At the PBEsol level, the (11-20) surface plane of zirconium titanium vanadium carbide (Zr2TiVC4) (#160) (film thickness 4.7 Å) shows an electronic DOS in a window of about ±0.2 eV centered on the Fermi energy of 0.426 states/eV per atom.
According to r2SCAN, a (110) surface slab of Pd2AgGa intermetallic (ca. 8 Å thick, outermost silver exchanged for cadmium) has an electronic DOS in a window of about ±0.2 eV centered on the Fermi energy of 0.338 states/eV per atom.
According to rVV10, vanadium molybdenum selenide (V2MoSe6) (#12) (remark: doubtful) has an electronic DOS in a window of about ±0.2 eV centered on the Fermi energy of 0.399 states/eV per atom.
At the vdW-DF2 level, a (10-10) surface slab of magnesium scandium boride (MgSc2B6) (t_film ≈ 14 Å, surface ∥ parent {11-20}_hex) shows an electronic DOS in a window of about ±0.2 eV centered on the Fermi energy of 0.234 states/eV per atom.